Computed values

lanthanum barium oxide glass (Ba/(La+Ba) = 0.05); r2SCAN with HSE06's shift (remark: a learned potential made the glass); calculated Tauc gap: 4.90 eV; refractive index at 633 nm: 2.073
amorphous Ta50La30Nb11Ti9 oxide; r2SCAN+rVV10 (remark: a learned potential made the glass); density: 6.739 g/cm³; Young's modulus: 91.0 GPa; mean coordination of the cations: 6.24; mean bond length: 2.163 Å; formation energy: -3.29 eV/atom
Ge–Te–Se glass (5 at.% Ge, 30 at.% Te and 65 at.% Se); r²SCAN (remark: a learned potential made the glass); static dielectric constant: 15.5
amorphous La95Hf5 oxynitride with 15% N; r²SCAN (remark: a learned potential made the glass); static dielectric constant: 27.0
Si-Al-Y-O-N glass (cation ratio Si:Al:Y = 54.5:40.5:5, N/(N+O) = 0.2); HSE (remark: a learned potential made the glass); calculated gap with tail states: 4.69 eV
amorphous Sb21Ag15Te56Se8; r2SCAN with HSE06's shift (remark: a learned potential made the glass); refractive index at 1550 nm: 4.828
Ga–Ge–Se–S glass (7 at.% Ga, 9 at.% Ge, 46.2 at.% Se and 37.8 at.% S); a learned potential; density: 3.361 g/cm³; number density: 33.72 atoms/nm³; mean coordination: 2.347
silicon phosphorus oxide glass (P/(Si+P) = 0.24); r2SCAN+rVV10 (remark: a learned potential made the glass); density: 2.350 g/cm³; Young's modulus: 65.1 GPa; mean coordination of the cations: 4.04; mean bond length: 1.603 Å; formation energy: -2.78 eV/atom
B0.263C0.5N0.237:H glass (24 at.% H, mass density 3.118 g cm⁻³); r2SCAN with HSE06's shift (remark: a learned potential made the glass; this method failed a lab check: refractive index); refractive index at 633 nm: 2.444
BiPbOx glass (Bi:Pb = 56:44); r2SCAN+rVV10 (remark: a learned potential made the glass); density: 8.029 g/cm³; Young's modulus: 29.3 GPa; mean coordination of the cations: 4.40; mean bond length: 2.277 Å; formation energy: -1.22 eV/atom
SiBCN glass (atomic ratio Si:B:C:N = 22:15:50:13, mass density 3.073 g cm⁻³); r2SCAN+rVV10 (remark: a learned potential made the glass); Young's modulus: 374 GPa; mean coordination: 3.75; mean bond length: 1.688 Å; formation energy: 0.121 eV/atom; pressure: 12 GPa
amorphous Si41La30Al29 oxide; a learned potential; density: 3.817 g/cm³; number density: 70.41 atoms/nm³; mean coordination of the cations: 5.032